- CrMn2Pt9 (P4/mmm): r2SCAN with spin–orbit coupling magnetocrystalline anisotropy constant -5.50 MJ/m³, magnetic anisotropy ΔE -2.0 meV per magnetic atom
- InV4Se8 (F-43m): r2SCAN with spin–orbit coupling magnetocrystalline anisotropy constant -0.52 MJ/m³, magnetic anisotropy ΔE -0.23 meV per magnetic atom
- V12CrSi3 (vanadium chromium silicide) (Pmmm): r2SCAN with spin–orbit coupling magnetocrystalline anisotropy constant 0.0069 MJ/m³, magnetic anisotropy ΔE 0.0088 meV per magnetic atom
- LiRuCl2F4 (P-421m): r2SCAN with spin–orbit coupling magnetocrystalline anisotropy constant -0.20 MJ/m³, magnetic anisotropy ΔE -0.15 meV per magnetic atom
- Mn2Co2NiRhGa2 (P-4m2): r2SCAN with spin–orbit coupling magnetocrystalline anisotropy constant 0.094 MJ/m³, magnetic anisotropy ΔE 0.011 meV per magnetic atom, μ₀H_a 0.21 T, dimensionless magnetic hardness (κ) 0.31, theoretical maximum energy product 152 kJ/m³
- Fr2RbMnO4 (Imm2): r2SCAN with spin–orbit coupling magnetocrystalline anisotropy constant 0.0099 MJ/m³, magnetic anisotropy ΔE 0.012 meV per magnetic atom
- V4OF11 (P1): r2SCAN with spin–orbit coupling magnetocrystalline anisotropy constant 0.029 MJ/m³, magnetic anisotropy ΔE 0.0091 meV per magnetic atom
- intermetallic Fe5Co6Al (Immm): r2SCAN with spin–orbit coupling magnetocrystalline anisotropy constant 0.20 MJ/m³, magnetic anisotropy ΔE 0.015 meV per magnetic atom, μ₀H_a 0.23 T, dimensionless magnetic hardness (κ) 0.24, theoretical maximum energy product 348 kJ/m³
- intermetallic HfMnCo2 (P4/mmm): r2SCAN with spin–orbit coupling magnetocrystalline anisotropy constant 0.15 MJ/m³, magnetic anisotropy ΔE 0.017 meV per magnetic atom
- Ti6Mn5Au (Immm): r2SCAN with spin–orbit coupling magnetocrystalline anisotropy constant 0.24 MJ/m³, magnetic anisotropy ΔE 0.054 meV per magnetic atom, μ₀H_a 1.4 T, dimensionless magnetic hardness (κ) 1.32, theoretical maximum energy product 35 kJ/m³
- intermetallic ZrCoAu (Cmcm): r2SCAN with spin–orbit coupling magnetocrystalline anisotropy constant 0.12 MJ/m³, magnetic anisotropy ΔE 0.037 meV per magnetic atom
- intermetallic VNi6Rh2 (C2/m): r2SCAN with spin–orbit coupling magnetocrystalline anisotropy constant 0.38 MJ/m³, magnetic anisotropy ΔE 0.027 meV per magnetic atom, μ₀H_a 2.2 T, dimensionless magnetic hardness (κ) 1.61, theoretical maximum energy product 37 kJ/m³